| Compound | Space group | Theory | Calculated energy band gap [eV] |
|---|---|---|---|
| Sn4SSe7 | Cm | HSE06+D3(BJ) | 1.37 |